According to r²SCAN, ScTiGa2 (space group P4/mmm) has a C11 of 147 GPa, a C12 of 75.4 GPa, a C13 of 77.1 GPa, a C33 of 164 GPa, a C44 of 93.9 GPa and a C66 of 61.5 GPa.

At the r²SCAN level, BaSr3Nb4O12 (space group P4/mmm) shows a C11 of 288 GPa, a C12 of 143 GPa, a C13 of 105 GPa, a C33 of 363 GPa, a C44 of 72.9 GPa and a C66 of 125 GPa.

According to r²SCAN, chenite Pb4CuS2O14H6 has a C44 of 19.4 GPa, a C55 of 19.1 GPa, a C66 of 15.3 GPa, a C14 of -5.5 GPa, a C15 of -1.6 GPa and a C16 of 6.4 GPa.

At the r²SCAN level, ZnNiLa2Ge4 (space group Amm2) shows a C44 of 59.3 GPa, a C55 of 58.9 GPa and a C66 of 50.4 GPa.

According to r²SCAN, TaVO5 (space group Pnma) has a C44 of 66.4 GPa, a C55 of 46.5 GPa and a C66 of 36.3 GPa.

At the r²SCAN level, Ti4CaO9 (space group P4/n) shows a C16 of -25.6 GPa.

At the r2SCAN+U+rVV10 level, NH4V3O7 (space group P-1) shows a C24 of -10.7 GPa, a C25 of -3.7 GPa, a C26 of -5.8 GPa, a C34 of -0.3 GPa, a C35 of -5.3 GPa and a C36 of -6.4 GPa.

At the r2SCAN+rVV10 level, C4H5AgN2 (space group P21/c) shows a C11 of 22.4 GPa, a C12 of 12.3 GPa, a C13 of 8.0 GPa, a C22 of 31.5 GPa, a C23 of 27.0 GPa and a C33 of 126 GPa.

According to r²SCAN, Sn2In3CoLa3 (space group P-62m) has a C11 of 99.4 GPa, a C12 of 35.3 GPa, a C13 of 41.0 GPa, a C33 of 114 GPa and a C44 of 54.2 GPa.

According to r2SCAN+U, NiCo2Mn3(PO4)6 (space group P1) has a C24 of -0.5 GPa, a C25 of 2.5 GPa, a C26 of -2.7 GPa, a C34 of -0.4 GPa, a C35 of -1.9 GPa and a C36 of 2.4 GPa.

According to r²SCAN, CdPt (space group P4/mmm) has a C11 of 236 GPa, a C12 of 95.6 GPa, a C13 of 141 GPa, a C33 of 207 GPa, a C44 of 70.3 GPa and a C66 of 43.9 GPa.

At the r²SCAN level, hexagonal LaPO4 shows a C11 of 155 GPa, a C12 of 58.8 GPa, a C13 of 59.6 GPa, a C33 of 225 GPa and a C44 of 35.5 GPa.

At the r²SCAN level, RhScF6 (space group R-3) shows a C15 of 0.9 GPa.

At the r²SCAN level, Sc4La2Ge3O2 (space group I4/mmm) shows a C11 of 183 GPa, a C12 of 80.9 GPa, a C13 of 36.7 GPa, a C33 of 149 GPa, a C44 of 50.1 GPa and a C66 of 96.8 GPa.

According to r2SCAN+U, Mn4Cu3AgO12 (space group Im-3) has a C11 of 342 GPa, a C12 of 141 GPa and a C44 of 97.9 GPa.

According to r²SCAN, Sn2MgO5 (space group Cmcm) has a C11 of 253 GPa, a C12 of 120 GPa, a C13 of 93.6 GPa, a C22 of 276 GPa, a C23 of 78.3 GPa and a C33 of 263 GPa.